gas-phase ion-pair formation e⁻ + GeMe3(OtBu) → GeMe2(OtBu)⁺ + CH3⁻ + e⁻ | B2GP-PLYP-D3(BJ)//ωB97X-D3(BJ) (remark: not checked against measurements) | thermochemical threshold energy at 0 K 9.43 eV
gas-phase DI process e⁻ + SnH3(SH) → 2e⁻ + SnH3⁺ + SH | r²SCAN-D4//ωB97X-D3(BJ) (remark: not checked against measurements) | thermochemical threshold energy at 0 K 10.74 eV
gas-phase dissociative electron attachment e⁻ + BMe → B + CH3⁻ | B2GP-PLYP-D3(BJ)//ωB97X-D3(BJ) (remark: not checked against measurements) | thermochemical threshold energy at 0 K 3.88 eV
loss of Br⁻ from CHClBrI on gas-phase electron attachment to leave neutral CHClI | r²SCAN-D4//ωB97X-D3(BJ) (remark: not checked against measurements) | thermochemical threshold energy at 0 K -0.98 eV
the gas-phase dissociative ionization e⁻ + ReH4 → ReH3 + H⁺ + 2 e⁻ | PBE0-D3(BJ)//ωB97X-D3(BJ) (remark: not checked against measurements; a ground state's spin is unsure) | thermochemical threshold energy at 0 K 16.32 eV
electron-attachment-induced fragmentation of vapor-phase SiFClBr into SiFCl⁻ and neutral Br | B2GP-PLYP-D3(BJ)//ωB97X-D3(BJ) (remark: not checked against measurements) | thermochemical threshold energy at 0 K 1.32 eV
gas-phase dissociative ionization e⁻ + In(EtCp)Me2 → In(EtCp)Me⁺ + CH3 + 2 e⁻ | PBE0-D3(BJ)//ωB97X-D3(BJ) (remark: not checked against measurements) | thermochemical threshold energy at 0 K 8.13 eV
loss of F⁻ from MnO2F on gas-phase electron attachment to leave neutral MnO2 | r²SCAN-D4//ωB97X-D3(BJ) (remark: not checked against measurements; a ground state's spin is unsure) | thermochemical threshold energy at 0 K 1.39 eV